AlRu2Si (Fm-3m) by PBEsol → electronic DOS in a window of about ±0.2 eV centered on the Fermi energy 0.429 states/eV per atom, ⟨v_F⟩ 6.129 10⁵ m/s
ReSeTe3Zr (P3m1) by rev-vdW-DF2 → electronic DOS in a window of about ±0.2 eV centered on the Fermi energy 0.621 states/eV per atom
Cd3S4Sn (P4/mmm) by PBEsol → electronic DOS in a window of about ±0.2 eV centered on the Fermi energy 0.139 states/eV per atom, VRH shear modulus G 32.76 GPa, Young's modulus E in the Hill approximation 85.95 GPa, elastic stiffness c11 110.6 GPa, elastic stiffness c12 72.32 GPa, elastic stiffness c13 43.73 GPa
S2Se4TiZr2 (C2/m), +0.75% biaxial strain parallel to (010) by GFN1-xTB (tight binding) (remark: doubtful: it relaxed to a cell whose proportions differ from the given one's by over 8%) → electronic DOS in a window of about ±0.2 eV centered on the Fermi energy 1.107 states/eV per atom, mean in-plane stress σ_∥ (positive = tensile) 0.601 GPa
Mg2NbPd3 (P4/mmm), -1% biaxial strain parallel to (100) by PBEsol → electronic DOS in a window of about ±0.2 eV centered on the Fermi energy 0.406 states/eV per atom, strain energy per atom 2.366 meV/atom, mean in-plane stress σ_∥ (positive = tensile) -2.581 GPa
Cu2GaRh (P4/mmm) by r²SCAN+SOC → electronic DOS in a window of about ±0.2 eV centered on the Fermi energy 0.213 states/eV per atom, ⟨v_F⟩ 6.970 10⁵ m/s
LaNZn (P42/mmc), in the LaNiN lattice by BEEF-vdW → electronic DOS in a window of about ±0.2 eV centered on the Fermi energy 0.688 states/eV per atom
GaPd2Y (Fm-3m) by MS2 → electronic DOS in a window of about ±0.2 eV centered on the Fermi energy 0.491 states/eV per atom, ⟨v_F⟩ 6.698 10⁵ m/s